{"formula": "stibnite antimony sulfide", "case": "Co_i", "xc": "r2SCAN+rVV10", "remark": "this charge state isn't settled", "distance from the Co atom to its nearest neighbour, S (charge +3) [Å]": 2.36}